{"compound": "Ag2La3", "space_group": "Fmmm", "method": "DFT (PBEsol)", "bulk modulus B [GPa]": 42}
{"compound": "CdGeNa2O4(100) slab", "space_group": "I-4", "system": "film thickness 10.3 Å", "method": "r2SCAN meta-GGA", "electron affinity [eV]": 4.04}
{"compound": "HfSiW", "space_group": "Pnma", "system": "aluminum replacing silicon, on 1 of 8 sublattice sites", "method": "DFT-LDA", "N(E) within ~0.4 eV of E_F [states/eV per atom]": 0.368}
{"compound": "AuMgSc", "space_group": "P-62m", "method": "r2SCAN meta-GGA", "N(E) within ~0.4 eV of E_F [states/eV per atom]": 0.767}
{"compound": "InMgSc2", "space_group": "Pmmm", "method": "r2SCAN meta-GGA", "N(E) within ~0.4 eV of E_F [states/eV per atom]": 0.827}
{"compound": "Al2Mg6Sr", "space_group": "P4/mmm", "system": "neutral magnesium vacancy defect (site 1 of 3), 72 atoms/cell", "method": "r²SCAN+rVV10", "N(E) within ~0.4 eV of E_F [states/eV per atom]": 0.418}
{"compound": "CaCuNa2S4Y", "space_group": "P-42m", "method": "PET-OMAD-S (machine-learned potential)", "G_VRH [GPa]": 15.00, "Young's modulus (Voigt–Reuss–Hill average) [GPa]": 41.00, "maximum zone-centre phonon frequency ω_max of the modelled cell [cm-1]": 345.9, "VRH Poisson's ratio": 0.366, "longitudinal sound speed in the polycrystalline material [km/s]": 5.087, "transverse wave speed c_T in a polycrystalline solid [km/s]": 2.335}
{"compound": "α-uranium(VI) oxide", "space_group": "P-3m1", "experimental value": "UO3 (phase not stated): formation enthalpy = -291.6 kcal/mol (298 K)", "method": "SevenNet-0 (machine-learned potential)", "ΔE_f [eV/atom]": -3.02}
{"compound": "C6Cr23", "space_group": "Fm-3m", "system": "rhenium replacing chromium (12-fold site), on 1 of 23 sublattice sites", "method": "DFT-LDA", "substitution energy [eV]": 0.61}
{"compound": "Al4STe3", "space_group": "Pm-3m", "method": "RPA@r²SCAN", "ΔE_f [eV/atom]": -0.34}
{"compound": "L10 IrNb", "system": "calcium replacing niobium, on 1 of 16 sublattice sites", "method": "rMS-RPBEl", "remark": "doubtful: it includes the strain energy of another functional's geometry", "substitution energy [eV]": 2.63}
{"compound": "GaRh2Ta(110) slab", "space_group": "P4/mmm", "system": "film thickness 8.1 Å", "method": "HSE03+SOC", "N(E) within ~0.2 eV of E_F [states/eV per atom]": 0.602}
{"compound": "CoFeTiV(110) slab", "space_group": "F-43m", "system": "film thickness 4.1 Å", "method": "r2SCAN meta-GGA", "remark": "doubtful", "surface energy γ [J m⁻²]": 2.23}
{"compound": "OScTi(110) slab", "space_group": "P4/nmm", "system": "film thickness 8.9 Å", "method": "r2SCAN meta-GGA", "average nearest-neighbour interatomic distance [Å]": 2.144, "film thickness (nucleus to nucleus) [Å]": 6.725, "smallest interatomic separation [Å]": 2.070}
{"compound": "CdCs2K2P2", "space_group": "R-3m", "method": "r2SCAN meta-GGA", "hole effective mass (harmonic mean over directions) [m_0]": 1.489, "G_VRH [GPa]": 6.40, "Young's modulus (Voigt–Reuss–Hill average) [GPa]": 16.89, "C11 [GPa]": 25.19, "C12 [GPa]": 9.40, "C13 [GPa]": 9.47}
{"compound": "W3MoS4Se2Te2", "space_group": "P3m1", "system": "neutral S vacancy (site 4 of 4), 36-atom cell", "method": "r²SCAN+rVV10", "calculated E_gap (HOMO-LUMO) [eV]": 0.019}
{"compound": "CuGaSTe(010) slab", "space_group": "Cc", "system": "film thickness 8.0 Å", "method": "HSE06 hybrid DFT", "electron affinity [eV]": 3.39}
{"compound": "Hf3O8Sn", "space_group": "P2", "method": "r2SCAN meta-GGA", "remark": "doubtful", "hole effective mass (harmonic mean over directions) [m_0]": 2.281}
{"compound": "BaSrH2Br4", "space_group": "Pm", "method": "vdW-DF2", "hole effective mass (harmonic mean over directions) [m_0]": 2.838}
{"compound": "HfTe8TiZr2", "space_group": "P2/m", "system": "2D sheet, 1L nanosheet", "method": "r²SCAN+D3(BJ)", "ΔE_f [eV/atom]": -0.87}
{"compound": "HfNTa", "space_group": "P4/nmm", "system": "bismuth replacing tantalum, on 1 of 8 sublattice sites", "method": "PET-OMAD-S (machine-learned potential)", "substitution energy [eV]": 2.09}
{"compound": "TiRhPdGa", "space_group": "I-4m2", "system": "neutral Ti-on-Ga antisite, 32-atom cell, from the pure elements", "method": "DFT (PBEsol)", "formation enthalpy [eV]": 0.80}
{"compound": "M-yttrium niobate", "system": "tellurium replacing niobium, on 1 of 8 sublattice sites", "method": "DFT-LDA", "net magnetic moment of the simulation cell (spin only) [Bohr magnetons]": 0.999, "largest local magnetic moment (spin contribution) [Bohr magnetons]": 0.194}
{"compound": "Cl17PW6", "space_group": "Imm2", "system": "neutral interstitial fluorine, 24 atoms/cell", "method": "rVV10", "remark": "doubtful: the cells may be in different spin or electronic states, so their differences needn't come from the stated change", "calculated largest energy gap near the Fermi level [eV]": 0.258, "calculated E_gap (HOMO-LUMO) [eV]": 0.258}
{"compound": "I2S2Ti", "space_group": "C2/m", "system": "2D sheet, N = 2 layers", "method": "r²SCAN+SOC", "ionization potential (IP) [eV]": 5.90}
{"compound": "Mg2ZnO3", "space_group": "P42/mmc", "system": "Li substituting for Zn, 1 in 4", "method": "r2SCAN meta-GGA", "net magnetic moment of the simulation cell (spin only) [Bohr magnetons]": 1, "largest local magnetic moment (spin contribution) [Bohr magnetons]": 0.132}
{"compound": "MgO3V", "space_group": "Cmcm", "method": "DFT (PBEsol)", "frequency of the lowest Γ-point optical mode (negative values denote imaginary frequencies) [cm-1]": 89.52}
{"compound": "TaPd2Zn", "system": "(110) film, about 8 Å thick, with Co for the outermost Pd", "method": "DFT (PBEsol)", "N(E) within ~0.2 eV of E_F [states/eV per atom]": 0.913, "spin polarisation in the vicinity of the Fermi level [%]": -15.09, "largest local magnetic moment (spin contribution) [Bohr magnetons]": 0.490}
{"compound": "GeY", "space_group": "Pnma", "system": "antimony replacing germanium, on 1 of 16 sublattice sites", "method": "DFT (PBEsol)", "substitution energy [eV]": 0.22}
{"compound": "Cr3Si-type Nb3Pt", "system": "zirconium replacing platinum, on 1 of 8 sublattice sites", "method": "DFT (PBEsol)", "substitution energy [eV]": 1.92}
{"compound": "CuNi4Sc", "space_group": "F-43m", "system": "neutral antisite copper on the scandium sublattice, 24-atom host supercell, chemical potentials taken from the elemental phases", "method": "MS2", "remark": "doubtful: it includes the strain energy of another functional's geometry", "formation enthalpy [eV]": 3.39}
{"compound": "CdMgSSe(110) slab", "space_group": "Pmn21", "system": "film thickness 10.8 Å", "method": "r2SCAN meta-GGA", "ionization potential (IP) [eV]": 6.29}